We ran RPBE//rev-vdW-DF2 on the reaction CH3CH* → CH2CH* + H* on Si-terminated C49-TiSi2(021) (axes a < c < b) (remark: not checked against measurements) and found that its reaction energy at infinite separation of the adsorbed species is 0.00 eV.
We ran ωB97M-V//r²SCAN+rVV10 on the reaction O-H* + Ru(dmpd)2 → O-Ru(dmpd)* + Hdmpd (Ru(dmpd)2 = bis(2,4-dimethylpentadienyl)ruthenium) on β-Si3N4(0001) with 6.0 OH and 6.0 NH per nm² (1.50 nm² cell) (remark: not checked against measurements; the slab has a lower form) and found that its energy of the adsorbed products relative to the separated reactants is -0.40 eV, its ΔE_rxn (separated reactants → separated products) is 0.92 eV, its reaction energy between isolated reactants and isolated products, surface annealed is 0.71 eV and its desorption energy of the gaseous by-product is 1.32 eV.
When the reaction O-H* + O-AlMeCl* → (O)2AlCl* + CH4 (later ligand exchange; following O-H* + AlMe2Cl → O-AlMeCl* + CH4; the grafted Al is bonded to one O and one OH of the surface) on amorphous SiO2 with 4.1 OH per nm² (1.45 nm² cell) is calculated with ωB97M-V//r²SCAN+rVV10 (remark: not checked against measurements; one patch of a glass that a learned potential made), the reaction energy to the separated products is 0.08 eV, the reaction energy to the separated products at the best site found is -0.31 eV, the reaction energy ΔE before by-product desorption, products adsorbed is -0.21 eV and the desorption energy of the gaseous product is 0.30 eV.
When PO* → O* + P* on Ru(0001) is calculated with r²SCAN+rVV10//rev-vdW-DF2 (remark: not checked against measurements), the reaction energy at infinite separation of the adsorbed species is -0.94 eV.
When scission of surface-bound CHNH into surface-bound CH and NH on Mo(321) is calculated with rev-vdW-DF2 (remark: not checked against measurements), the reaction energy at infinite separation of the adsorbed species is -0.99 eV.
We ran r²SCAN+rVV10//rev-vdW-DF2 on the reaction CH3CH(O)CH2NC* → CH2CH(O)CH2NC* + H* on Ni-terminated δ-Ni2Si(100) (axes b < a < c) (remark: not checked against measurements) and found that its reaction energy at infinite separation of the adsorbed species is 0.64 eV.
When the reaction WCl5 → WCl4* + Cl* on clean W(110) (1.13 nm² supercell) is calculated with optB88-vdW//r²SCAN+rVV10 (remark: not checked against measurements), the energy of the adsorbed products relative to the separated reactants is -5.53 eV.
We ran rev-vdW-DF2 on the reaction Rh(C2H4)2(acac)* → Rh(C2H4)(acac)* + C2H4* on Rh(111) (acac: acetylacetonate) (remark: this method puts whole depositions too far uphill) and found that its reaction energy at infinite separation of the adsorbed species is -0.13 eV.
When the reaction WF6 → WF5* + F* on non-crystalline HfO2 with 6.7 surface OH groups per square nanometer (1.19 nm² supercell) is calculated with HSE06-D3(BJ)//r²SCAN+rVV10 (remark: not checked against measurements; one patch of a glass that a learned potential made; other bonds change too), the annealed-surface reaction energy, separated reactants to adsorbed products is -2.11 eV.
When the reaction O-H* + HfCp2Cl2 → O-Hf(C5H5)Cl2* + CpH (with further changes of bonds; HfCp2Cl2 = dichlorobis(cyclopentadienyl)hafnium) on non-crystalline TiO2 with 4.1 surface OH groups per square nanometer (1.46 nm² supercell) is calculated with rev-vdW-DF2//r²SCAN+rVV10 (remark: not checked against measurements; one patch of a glass that a learned potential made), the energy of the adsorbed products relative to the separated reactants is -0.81 eV.
When AlH2Br* dissociation to AlH2* + Br* on the (110) face of the γ phase of TiAl, Al-terminated is calculated with optB88-vdW//rev-vdW-DF2 (remark: this method puts whole depositions too far uphill; a bond is so stretched that an adsorbate may be little more than its pieces), the reaction energy at infinite separation of the adsorbed species is 0.40 eV.
We ran HSE06-D3(BJ)//r²SCAN+rVV10 with a ωB97M-V cluster correction on the reaction CH3* + H* → CH4(g) (recombinative desorption) at the two atoms of one dimer (Ge-CH3 and Ge-H) on otherwise passivated Si(001)-(2×1):Cl surface (2.36 nm² supercell) (remark: not checked against measurements) and found that its reaction energy to the separated products is 1.38 eV, its reaction energy (to the adsorbed products, before desorption) is 1.11 eV and its desorption energy of the gas-phase product is 0.27 eV.
When the reaction O-H* + Ru(C6H6)(chd) → O-Ru(C6H6)(chd·H)* (Ru(C6H6)(chd) = (benzene)(1,3-cyclohexadiene)ruthenium) on a-WO3 with 4.1 OH/nm² (W native oxide model) (1.46 nm² supercell) is calculated with HSE06-D3(BJ)//r²SCAN+rVV10 (remark: not checked against measurements; one patch of a glass that a learned potential made), the energy of the adsorbed products relative to the separated reactants is -1.30 eV.
We ran RPBE//rev-vdW-DF2 on the reaction AlH2(N(CH3)3)* → AlH(N(CH3)3)* + H* on Al/Rh-terminated RhAl(110) (remark: this method puts whole depositions too far uphill) and found that its reaction energy at infinite separation of the adsorbed species is -0.09 eV.
When the reaction CH3CH(C)NCHC* + O* → CH3C(C)NCHC* + OH* on Ni(111) is calculated with rev-vdW-DF2 (remark: not checked against measurements), the reaction energy at infinite separation of the adsorbed species is -0.26 eV.
When the surface reaction Si2H6_ads + I_ads → SiH3SiH2_ads + HI_ads on Si-terminated Mo3Si(110) is calculated with RPBE//rev-vdW-DF2 (remark: not checked against measurements; an adsorbate has partly split), the reaction energy at infinite separation of the adsorbed species is 0.58 eV.
When the reaction Al(C2H5)(Cp)* → Al(C2H5)* + (Cp)* on Al-terminated Al3Ti(110) is calculated with optB88-vdW//rev-vdW-DF2 (remark: this method puts whole depositions too far uphill), the reaction energy at infinite separation of the adsorbed species is -0.06 eV.
We ran optB88-vdW//rev-vdW-DF2 on the reaction MoO2(NH3)Cl* → MoO2(NH2)Cl* + H* on Mo/N-terminated β-Mo2N(001) (remark: this method puts whole depositions too far uphill) and found that its reaction energy at infinite separation of the adsorbed species is -1.04 eV.
When the reaction cyclo[CH(SiI2)CHCHCHCH]* → cyclo[CH(SiI)CHCHCHCH]* + I* on Si-terminated hexagonal MoSi2(10-11) is calculated with r²SCAN+rVV10//rev-vdW-DF2 (remark: not checked against measurements; the surface itself rearranges), the reaction energy at infinite separation of the adsorbed species is -1.14 eV.
When the reaction O-[C4H12NSi]* + Hf(NMe2)4 → O-Hf(NMe2)3* + [C4H12NSi]NMe2 (Hf(NMe2)4 = tetrakis(dimethylamido)hafnium) at a full inhibitor layer of bis(dimethylamino)dimethylsilane (bound by SiMe2(NMe2)2 + H* → SiC4H12N* + C2H7N; 1.8 per nm²), less one molecule per cell, on amorphous Al2O3 with 7.2 OH per nm² (1.11 nm² cell) is calculated with optB88-vdW//r²SCAN+rVV10 (remark: not checked against measurements; one patch of a glass that a learned potential made; the slab has a lower form), the energy of the adsorbed products relative to the separated reactants is -0.34 eV and the ΔE_rxn (separated reactants → separated products) is -0.09 eV.
When the decomposition of surface-bound SiCl2CH3 to surface-bound CH3 and SiCl2 on silicon-terminated TaSi2(10-12) is calculated with optB88-vdW//rev-vdW-DF2 (remark: not checked against measurements), the reaction energy at infinite separation of the adsorbed species is 0.15 eV.
We ran rev-vdW-DF2//r²SCAN+rVV10 on the reaction Al (adatom) + Si (top layer) → Al (top layer) + Si (adatom) (an adatom's exchange into the top layer) on clean Si(001)-2×1, strained by +1.5% in its plane (2.44 nm² cell) (remark: not checked against measurements; a bare dimer is flat rather than buckled in some state; on this stretched face a flat dimer may be lower) and found that its reaction energy is 0.46 eV and its ΔEr to the product at the lowest-energy site found is 0.24 eV.
When the reaction MoO(OH)Cl2* → MoO2Cl2* + H* on Si-terminated Mo5Si3(110) is calculated with rev-vdW-DF2 (remark: this method puts whole depositions too far uphill; a bond is so stretched that an adsorbate may be little more than its pieces), the reaction energy at infinite separation of the adsorbed species is 0.15 eV.
We ran RPBE//rev-vdW-DF2 on IrF5(ads) → IrF4(ads) + F(ads) on the Ir(111) surface (remark: this method puts whole depositions too far uphill) and found that its reaction energy at infinite separation of the adsorbed species is -0.42 eV.